{"compound": "LuBa2Cu3O6", "space_group": "P4/mmm", "system": "-1.6% biaxial strain in the (001) plane", "method": "r²SCAN", "mean biaxial stress (tension positive) [GPa]": -5.248}
{"compound": "trigonal Cd4SeTe3", "space_group": "P3m1", "system": "under biaxial strain of +2% in the (0001) plane", "method": "GGA-PBE", "remark": "doubtful", "strain energy [meV/atom]": 5.011}
{"compound": "monoclinic NiCo2As2Cl2", "space_group": "Cm", "method": "PET-OMat-S (machine-learned potential)", "incompressibility [GPa]": 70}
{"compound": "tetragonal WIrO6", "space_group": "P4/mmm", "system": "[001] axis strained uniaxially by +2.4%", "method": "PET-OMat-S (machine-learned potential)", "average volume per atom [Å³ per atom]": 14.3}
{"compound": "InAlO3", "space_group": "R32", "method": "GGA-PBEsol", "incompressibility [GPa]": 194}
{"compound": "BaAl2ZrO6", "space_group": "P4/mmm", "method": "GGA-PBEsol", "calculated bandgap energy [eV]": 1.72}
{"compound": "SnSi9", "space_group": "R3m", "method": "SCAN", "remark": "doubtful: it includes the strain energy of another functional's geometry", "ΔE_f [eV atom⁻¹]": 0.09}
{"compound": "Os2Si3", "space_group": "Pbcn", "system": "+1.5% biaxial strain in the (001) plane", "method": "GGA-PBEsol", "electron effective mass [mₑ]": 0.67}